According to SevenNet-0 (machine-learned potential), neutral interstitial Zn in hexagonal Sr2CuZn2Sb3 (space group P63/mmc) (48-atom supercell, referenced to the pure elements) has an E_form of 0.97 eV.

At the DFT-HSE06 level, an In-on-Co substitution in delafossite PtCoO2 (1 in every 7 substituted) shows a density of states within about 0.4 eV of the Fermi energy of 0.091 states/eV per atom.

At the r²SCAN+D3(BJ) level, rhombohedral LaF2I (space group R-3m) shows a cell length a of 4.214 Å and a c lattice constant of 34.69 Å.

According to GFN1-xTB (tight binding), a P-on-Si substitution (site 8 of 8) in orthorhombic Si4CGe3 (space group Pmm2) (12.5% P doping) has a density of states within about 0.4 eV of the Fermi energy of 0.146 states/eV per atom.

At the MACE-MPA-0 (machine-learned potential) level, orthorhombic Y2O2Cl5 (space group Cmmm) shows a frequency of the highest optical mode at Γ in the computed cell of 373.8 1/cm.

According to DFT-r2SCAN, a neutral Cu vacancy (site 1 of 2) in AuCu3 (space group I4/mmm) (32-atom cell) has an average outward breathing displacement of the defect's nearest neighbours of -0.020 Å and a maximum atomic displacement in the host lattice of 0.073 Å.

At the DFT-r2SCAN level, a neutral Co vacancy in TiNbMoCo (space group F-43m) (32-atom cell) (remark: doubtful) shows an average outward breathing displacement of the defect's nearest neighbours of -0.012 Å and a maximum atomic displacement in the host lattice of 0.025 Å.

At the DFT-HSE06 level, neutral interstitial H in tetragonal RuRh2Al3 (space group P4/mmm) (supercell of 24 atoms) shows a density of states within about 0.4 eV of the Fermi energy of 0.145 states/eV per atom.

According to DFT-PBEsol, orthorhombic ordered Hf0.25Ti0.75Au (space group Fmm2) has a TiAu–HfAu mixing energy (Pmma endmembers as reference) of 3.039 meV/atom, a ν_VRH of 0.345, a longitudinal sound velocity v_l (polycrystalline) of 3.954 km s⁻¹, a polycrystalline shear wave velocity of 1.921 km s⁻¹ and an elastic Debye temperature θ_D of 249.9 K.

According to r²SCAN+SOC, a neutral Ag vacancy in Ca3Pd7Ag2 (space group C2/m) (36-atom cell, from the pure elements) (remark: doubtful: it includes the strain energy of another functional's geometry) has an E_form of 0.79 eV.

According to r²SCAN+SOC, orthorhombic LaPt4Zn (space group Cmmm) has a density of states within about 0.4 eV of the Fermi energy of 0.431 states/eV per atom.

According to DFT-PBEsol, a W-on-Mo substitution (site 1 of 2) in monoclinic ZnMo2O7 (space group P21) (12.5% W doping) has a cell length a of 5.922 Å, a lattice parameter b of 8.535 Å, a c lattice constant of 7.998 Å, an average distance from the dopant site to its 4 nearest neighbors of 1.780 Å and a ΔV_atom/V_atom of 0.092 %.

According to rVV10, monoclinic NbSn2PtS8 (space group P2/m) has a bulk modulus of 39 GPa.

At the DFT-r2SCAN level, orthorhombic K2Au2ZrTe4 (space group C222) shows an electron effective mass m* of 0.34 mₑ.

At the DFT-HSE06 level, the (1 0 0) surface plane of monoclinic Rb5H3Cl2 (space group C2/m) (t_film = 6.2 Å) shows a computed bandgap of 2.97 eV.

According to DFT-PBEsol, a thin film exposing the (101) face of NiAu2Zn3 (thickness ≈ 9 Å, indices referred to the ordered cell, Ag substituted for the outermost Au) has an electron work function of 4.26 eV.

At the TPSSh level, Al6As5Sb (space group R3) shows a computed widest gap in the density of states around E_F of 2.153 eV and a computed E_gap (HOMO-LUMO) of 2.153 eV.

At the SevenNet-0 (machine-learned potential) level, neutral antisite Fe on the Nb sublattice in tetragonal NbFeNiGa (space group I-4m2) (32-atom supercell, referenced to the pure elements) (remark: doubtful: it relaxed to a cell whose proportions differ from the given one's by over 8%) shows an E_form of 0.96 eV.

At the DFT-HSE06 level, a Cr-on-vanadium substitution in orthorhombic TiV2Si6 (space group C222) (1 in every 8 substituted) shows a substitutional energy of 1.75 eV.

According to DFT-HSE06, the (1 1 0) surface plane of monoclinic Zr2VN2 (space group C2/m) (t_film = 12.3 Å) has a density of states within about 0.2 eV of the Fermi energy of 0.363 states/eV per atom.

At the DFT-PBEsol level, Hf2Ni3Cu4 (space group C2/m) shows an elastic Debye temperature θ_D of 387.6 K.

According to r²SCAN+rVV10+SOC, a neutral Zn vacancy in La2Ni2Zn (space group Immm) (30-atom cell, from the pure elements) (remark: doubtful: it includes the strain energy of another functional's geometry) has an E_form of 1.68 eV.

According to DFT-HSE06, the (1 0 0) surface plane of tetragonal ScPt2Si2 (space group P4/nmm) (t_film = 7.7 Å) has a density of states within about 0.2 eV of the Fermi energy of 0.494 states/eV per atom.

At the HSE06+D3(BJ) level, a neutral Te-on-Ti antisite (9-fold site) in Ti3Te2 (space group I4/mmm) (45-atom cell, Ti-rich) (remark: doubtful: it includes the strain energy of another functional's geometry) shows an E_form of 1.39 eV.